Simulation summary

| compound | space group | functional | result |
|---|---|---|---|
| NiMnSe4 | P2/m | r²SCAN+rVV10 | magnetic moment 0.00 Bohr magnetons per atom |
| Tl3CaCd2F9 | P-3m1 | r²SCAN | V_zz at the Ca nucleus -0.70 ×10²¹ V/m²; EFG asymmetry (Ca) 0.00; magnitude of the Ca quadrupole coupling constant 0.692 MHz; highest NQR transition frequency for Ca 0.148 MHz; V_zz at the Cd nucleus 0.75 ×10²¹ V/m²; EFG asymmetry (Cd) 0.00 |
| Sb3Se4 | R-3m | r²SCAN+rVV10 | calculated E_g (with SOC) 0.00 eV |
| C7H6ClNO5 | P-1 | r²SCAN+rVV10 | average QTAIM charge of C 0.31 e; average QTAIM charge of H 0.39 e; average QTAIM charge of O -0.94 e; average QTAIM charge of N 0.38 e; average QTAIM charge of Cl -0.19 e |